{"compound": "diamond-cubic Ge", "space_group": "Fd-3m", "system": "Hg on Ge's site, at the measured lattice, charge 0, spin 1, about C3v symmetry, nucleus: Ge with 4 Ge at 2.42 to 2.45 Å, 4.1 Å from the atom with the most spin, mean of 3 alike", "method": "DFT-HSE06", "remark": "the ground state is unsure; probably depends on the cell's size; sensitive to the k-mesh; the isotropic part lacks core polarization", "⁷³Ge hyperfine principal value A_1 (ordered by increasing magnitude) [MHz]": 0.82, "⁷³Ge A-tensor principal component (second largest in magnitude) [MHz]": 1.40, "largest-magnitude principal value of the ⁷³Ge hyperfine tensor [MHz]": 1.82}